First-principles data

[HSE] cubic BAs, silicon incorporated on the arsenic sublattice next to silicon incorporated on the arsenic sublattice: binding energy (positive if they attract) (Si_As(-1) + Si_As(-1) + h⁺ → Si_As–Si_As(-1)) = -0.08 eV, binding energy (positive if they attract) (Si_As(-1) + Si_As(-1) → Si_As–Si_As(-2)) = -0.45 eV